r2SCAN+rVV10 run on vacuum-separated Hf0.5Zr0.5O2 (001) slab containing 8 cation planes and constructed from the tetragonal structure (space group P42/nmc), indexed on a 3.6 × 3.6 × 5.2 Å cell, Hf and Zr in alternate planes, in-plane lattice relaxed, with areas as cut, bare (remark: not checked against measurements; the film left that phase as it relaxed, and what it became depends on the search; the k-mesh can miss a band edge) finished: ionisation energy (mean of both faces) = 8.32 eV, electron affinity (mean of both faces) = 3.92 eV, calculated band gap (counting any surface states) = 4.41 eV
HSE06-D3//r2SCAN+rVV10 run on SiH4 on clean Si0.5Ge0.5(100), p(2×2) reconstruction with asymmetric (buckled) dimers, coverage 0.82 per nm², intact (remark: the same calculation in r2SCAN+rVV10 missed its lab check; one random arrangement of the alloy) finished: adsorption energy (negative if bound) = -0.56 eV
r2SCAN ΔSCF run on O-enriched TiN(001)/monoclinic HfO2(010)/TiN(001) heterostructure (O excess of 3.7 nm⁻²), O atom (bonded to 4 Hf at 2.05 to 2.22 Å; 2.6 Å from the defect's centre; 4.5 Å into the monoclinic HfO2(010) from the electrode's outer plane) at interstitial O (2.0 Å into the monoclinic HfO2(010) from the electrode's outer plane) in a stack (remark: atoms' shifts narrowly missed their lab check; one small model of the interface; includes a wider rearrangement of the stack) finished: core-level O 1s binding-energy shift (relative to the same atom without the defect) = 0.33 eV
LDA run on wurtzite AlN with Ca on 12.5% of the cation sites and Si on 12.5% of the cation sites, stress-free, one quasi-random Al36Ca6Si6N48 cell, uniform polarization reversal through the layered hexagonal structure (remark: the same calculation in r2SCAN+rVV10 missed its lab check; real films switch at far lower fields) finished: intrinsic coercive field from the path's steepest slope (forward) = 30.2 MV/cm, intrinsic coercive field from the path's steepest slope (backward) = 29.6 MV/cm
r2SCAN+rVV10 run on amorphous HfO2 with 6.7 F/nm², reaction Hf* + 4 F* + CH4(g) → Hf vacancy + HfF3(CH3)(g) + HF(g) at a top Hf atom (originally bonded to 5 F and 1 O), 1.19 nm² cell (remark: this method missed its lab check on which materials etch; one patch of a glass that a learned potential made; the surface is metastable, as it has a lower form) finished: overall reaction energy per atom removed = 6.59 eV
transition-state theory on optB88-vdW//r2SCAN+rVV10 (no better than guessing on published processes) run on bare Cu(111) versus hydroxylated monoclinic ZrO2(-111), with 4.5 bridging OH per nm², initial uptake of methoxo(methyl)bis(methylcyclopentadienyl)hafnium with no inhibitor, precursor at 10 Pa (remark: r2SCAN+rVV10 missed its lab check on sticking probabilities; first steps on ideal surfaces, not a film's selectivity; the limits are for a further step that takes 1 s or no time; this approach missed its lab check on selectivity; uptake on Cu(111) may be too high) finished: lower limit of log10 of the uptake rate on Cu(111) over that on ZrO2 (150 °C) = -10.3, lower limit of log10 of the uptake rate on Cu(111) over that on ZrO2 (250 °C) = -9.7, lower limit of log10 of the uptake rate on Cu(111) over that on ZrO2 (350 °C) = -8.8, upper limit of log10 of the uptake rate on Cu(111) over that on ZrO2 (150 °C) = -2.1, upper limit of log10 of the uptake rate on Cu(111) over that on ZrO2 (250 °C) = -3.0, upper limit of log10 of the uptake rate on Cu(111) over that on ZrO2 (350 °C) = -3.3
HSE06-D3(BJ)//r2SCAN+rVV10 run on a-SiO2 (4.1 OH/nm²), tricarbonyl(trimethylenemethane)ruthenium adsorbed on a full inhibitor layer of butyl(dimethylamino)dimethylsilane (bound by SiMe2(nBu)(NMe2) + H* → SiC6H15* + C2H7N; 2.1 per nm²), 1.45 nm² cell (remark: not checked against measurements; one patch of a glass that a learned potential made; the slab has a lower form) finished: molecular adsorption energy (negative if bound) = -0.45 eV
ωB97M-V//r2SCAN+rVV10 run on EtSH adsorbed on bare hexagonal La2O3(0001), coverage 0.83 per nm², intact (remark: not checked against measurements; at best metastable, as a reacted form is lower in r2SCAN+rVV10) finished: adsorption energy (negative if bound) = -0.62 eV
harmonic transition-state theory on r2SCAN+rVV10//rev-vdW-DF2 run on Zn–F bond scission of ZnF* to Zn* + F* over W(110) (remark: the same calculation in rev-vdW-DF2 missed its lab check on barriers) finished: log10 of the forward rate constant in s⁻¹ (200 °C) = 10.7, log10 of the forward rate constant in s⁻¹ (300 °C) = 11.0, log10 of the forward rate constant in s⁻¹ (400 °C) = 11.2, log10 of the backward rate constant in s⁻¹ (300 °C, per site at unit coverages) = 8.6
LAK on r2SCAN geometries run on non-crystalline In-Ga oxide of metal composition In:Ga = 2:1, O atom (bonded to 3 In at 2.08 to 2.10 Å), defect-free, quenched sample 1 (remark: such values missed their lab check; a learned potential made the glass) finished: quadrupole coupling C_Q of ¹⁷O = 4.58 MHz
transition-state theory on rev-vdW-DF2//r2SCAN+rVV10 run on a-TiO2 (4.1 OH/nm²), reaction O-H* + Hf(NMe2)4 → O-Hf(NMe2)3* + HNMe2 (Hf(NMe2)4 = tetrakis(dimethylamido)hafnium) at a full inhibitor layer of pyridine (bound by pyridine + H* → C5H6N*; 1.4 per nm²), less one molecule per cell,, 1.46 nm² cell, gas at 10 Pa (remark: not checked against measurements; from a constrained structure, not a true saddle; one patch of a glass that a learned potential made; with estimated vibrations) finished: Arrhenius activation energy of the reaction from the adsorbed state (250 °C) = 0.02 eV, log10 of the rate constant of the reaction from the adsorbed state in s⁻¹ (250 °C) = 12.9, log10 of the reverse rate constant in s⁻¹ (250 °C) = 3.7, log10 of the reaction probability per collision (250 °C) = 0.0
non-spin-polarized r2SCAN+rVV10//rev-vdW-DF2 in VASP run on reaction cyclo[CH2CH2CH2CH2CH]* → cyclo[CH2CH2CH2CHCH]* + H* on TiN(100) (remark: the same calculation in rev-vdW-DF2 missed its lab check; these minima needn't be the lowest) finished: forward barrier from the local minimum just before the transition state = 1.161 eV, reverse barrier from the local minimum just after the transition state = 0.535 eV
rev-vdW-DF2//r2SCAN+rVV10 run on PhSH adsorbed on 4H-SiC(0001), with one OH on each top Si atom, coverage 1.02 per nm², intact (remark: not checked against measurements; an idealized termination) finished: adsorption energy (negative if bound) = -0.52 eV
r2SCAN+rVV10 run on sp²-bonded amorphous BN, reaction B-N + H2 → B-H + H-N of one molecule with one B-N bond, at one 1.51 Å bond picked for a low transition state and for a low product, with the attacked B bonded to 3 N, and the leaving N to 3 B at angles of 105° and 135° to the bond (remark: the glass is a bond-switching model) finished: zero-point correction to the energy of the molecule beside the bond before it reacts (relative to the free gas and the empty glass) = 0.13 eV, zero-point correction to the reaction energy (from the free gas and the empty glass) = 0.32 eV
HISS run on a-HfO2/a-InGa3Zn2O8 interface with a nearby oxygen vacancy, 2.0 Å into the amorphous HfO2 from interface 2, total charge +1, reaction: H in the O vacancy → the vacancy + H on a nearby anion (remark: one path at one site in one model; may include a change elsewhere in the stack; not checked against measurements) finished: forward barrier = 2.55 eV
r2SCAN+rVV10 run on free-standing (100) slab of antipolar orthorhombic (Pbca) ZrO2 with 6 cation layers, indexed on a 10.1 × 5.3 × 5.1 Å cell, with 2 × (O added as a peroxide) on each face per 27 Å² cell (remark: not checked against measurements) finished: effective coordination number in cation layer 1 (counted from the surface, mean of both faces) = 6.5, effective coordination number in cation layer 2 (counted from the surface, mean of both faces) = 6.7, effective coordination number in cation layer 3 (counted from the surface, mean of both faces) = 6.8
HSE06 run on wurtzite ZnO [P63mc], H-vacancy pair (H_i–V_Zn), charge +1, spin 1, about Cs symmetry, nucleus: O with 4 Zn at 1.95 to 1.99 Å, 3.04 Å from the atom with the most spin, mean of 2 alike finished: principal ¹⁷O hyperfine value (smallest in size) = 1.20 MHz, principal ¹⁷O hyperfine value (middle in size) = 1.22 MHz, principal ¹⁷O hyperfine value (largest in size) = -7.81 MHz, core-polarization part of the isotropic ¹⁷O hyperfine coupling = 2.50 MHz
r2SCAN+rVV10 run on Se-site C in free-standing 1T-ZrSe2 single layer (remark: a shallow level, mostly set by the cell's size; depends on the cell's size; one charge is never the lowest in HSE06 (negative U); such values missed their lab check) finished: transition level above valence band (-1/-2) = 0.40 eV, transition level below conduction band (-1/-2) = 0.44 eV, transition level relative to the vacuum level (-1/-2) = -5.58 eV
r2SCAN run on GaAs [F-43m], ordered substitutional alloy with Sb occupying 1/4 of the As sites, neutral Ga4As3Sb cell of symmetry P-43m, in tension along [111], other stresses relaxed finished: true tensile stress (at 15% tensile strain) = 11.7 GPa, true tensile stress (at 16.2% tensile strain) = 11.5 GPa, true tensile stress (at 17.5% tensile strain) = 11.1 GPa
transition-state theory on r2SCAN+rVV10 run on clean Si(001)-2×1, calculated in a cell of four dimers, reaction SiH2Cl2(g) → SiHCl2* + H* (dissociative adsorption) at the two atoms of one dimer (bare Si and bare Si), 1.18 nm² cell (remark: this method missed its lab check on barriers; a barrierless path may exist) finished: log10 of the rate constant of crossing the barrier in s⁻¹ (from the adsorbed state, 800 °C) = 10.9, log10 of the rate constant of crossing the barrier in s⁻¹ (from the adsorbed state, 1000 °C) = 11.2
one-shot HSE06 on r2SCAN+rVV10 orbitals and geometries run on a free-standing (110) film of 6 cation layers cut from rutile (P42/mnm) GeO2, bare (remark: not checked against measurements; the k-mesh can miss a band edge) finished: electron affinity (from the bulk band edge, mean of both faces) = 5.70 eV
rev-vdW-DF2 run on RuHCl(CO)3 surface species on a RuAl(100) slab with aluminum termination (remark: some starts fell apart, so it may be short-lived) finished: shortest bond from adsorbate Ru to surface Al = 2.67 Å, shortest bond from adsorbate C to surface Al = 2.12 Å, shortest bond from adsorbate Cl to surface Al = 2.27 Å, shortest bond from adsorbate H to surface Al = 1.85 Å, longest Ru-C bond length within the adsorbate = 2.06 Å, longest C-O bond length within the adsorbate = 1.18 Å
HSE06 on r2SCAN geometries run on amorphous In-Ga-Zn oxide (In:Ga:Zn = 5:1:6), O atom (bonded to 1 In, 1 Ga and 2 Zn; 2.98 Å from the defect) at an O vacancy holding one H (charge +1; as H on metal; the missing O was bonded to 1 In, 1 Ga and 2 Zn; nearest metals Zn at 1.9 Å, In at 2.0 Å, Ga at 2.9 Å, Zn at 3.5 Å and Zn at 3.6 Å) (remark: such values missed their lab check; a learned potential made the glass; includes a lasting rearrangement of the glass; the sign means little, as η is near 1) finished: quadrupole coupling C_Q of ¹⁷O = -3.03 MHz
ωB97M-V/SMD//B3LYP-D4 run on acid-assisted Si–Cl hydrolysis of SiCl(OH)2-Cl in water (acid: H3O⁺), 3 further explicit waters, etchant at 1 mol/L, associative path (remark: this method missed its lab check; the change with temperature is unreliable; probably too high, as the hydronium must stay beside the bond) finished: Gibbs energy barrier at 80 °C (largest rise from the reactants or any minimum reached first) = 77.5 kJ/mol, log10 of the Eyring rate per bond in s⁻¹ (80 °C, 1 mol/L of etchant) = 1.4, Gibbs energy barrier at 160 °C (largest rise from the reactants or any minimum reached first) = 93.6 kJ/mol, log10 of the Eyring rate per bond in s⁻¹ (160 °C, 1 mol/L of etchant) = 1.7
r2SCAN-D4/SMD//B3LYP-D4 with no outer waters run on the aqueous conversion of [Ni(C2H3O2)2(H2O)3] (distorted octahedral, triplet, ligand bound by 3 carboxyl O) to [Ni(C2H3O2)2(H2O)2] (octahedral, triplet, ligand bound by 4 carboxyl O), balanced by liquid water; ligand, in any protonation state: acetate (remark: not checked against measurements) finished: standard Gibbs energy change at 25 °C = 4.0 kJ/mol
r2SCAN+rVV10 run on wurtzite AlN alloyed with Mg and Ti at 16.7% and 16.7% of the cation sites, respectively, (0001) film at +1% biaxial strain, one quasi-random Al32Mg8Ti8N48 cell finished: mean Born effective charge of N (perpendicular to c) = -2.65 e, mean Born effective charge of N (along c) = -2.84 e
ωB97M-V/SMD//B3LYP-D4 run on second intermediate in the aqueous cleavage of the Si-Si bond of Si(SiH3)(OH)2-SiH3 (a cluster model of silicon) by OH⁻ with N(CH3)4⁺, 3 further explicit waters, etchant at 1 mol/L, its parts already together, associative path; at this point: with the bond broken and a new group on the center finished: intrinsic atomic orbital charge on the central Si = 1.51 e, intrinsic atomic orbital charge on the leaving Si = -0.29 e
rev-vdW-DF2 run on reaction Ru(PhEt)(chd)* → Ru(cyclo[CH2CHCHCHCHCH])(PhEt)* + H* on Ru(0001), PhEt: ethylbenzene, chd: 1,3-cyclohexadiene (remark: this method puts whole depositions too far uphill) finished: reaction energy (each species adsorbed separately) = -2.20 eV
HSE06 on r2SCAN geometries run on a-InGaZnO4 model prepared by cooling at 270 K/ps, O atom (bonded to 1 In, 1 Ga and 1 Zn; 3.19 Å from the defect) at interstitial H (charge +1; as a hydroxyl; nearest metals Zn at 2.6 Å, In at 2.6 Å, In at 2.7 Å, Ga at 3.4 Å and Ga at 3.4 Å) (remark: such values missed their lab check; a learned potential made the glass) finished: quadrupole coupling C_Q of ¹⁷O = 5.18 MHz
r2SCAN-D4/SMD//B3LYP-D4 with no outer waters run on the aqueous conversion of [Ru(C5H8NO4)(OH)(H2O)3]⁺ (octahedral, doublet, ligand bound by 1 amine N and 1 carboxyl O, protonated at carboxyl O) to [Ru(C5H8NO4)(OH)(H2O)2]⁺ (octahedral, doublet, ligand bound by 1 amine N and 2 carboxyl O, protonated at carboxyl O), balanced by liquid water; ligand, in any protonation state: L-glutamate (remark: not checked against measurements) finished: standard Gibbs energy change at 25 °C = 4.6 kJ/mol
LAK run on YRh3Si2 [Imma], r2SCAN structure, axes c < a < b finished: ballistic conductance per area (across the (111) plane) = 0.201 ×10¹⁵ S/m²
DD-PBE0 on r2SCAN+rVV10 geometries run on Te-doped rutile TiO2 (1 Te replacing Ti in 16 formula units), stress-free, space group Fmm2 (remark: not checked against measurements; its symmetry isn't settled) finished: calculated band gap = 1.99 eV